First-principles data

Within HISS, Ta2Rh2GaAl [Amm2] is found to have an average volume per atom of 14.9 A^3/atom.
BaSrCd2Sb2Br2 [P2/m] was studied in PET-MAD-S 1.6 (machine-learned potential), where its average volume per atom equals 33.9 A^3/atom.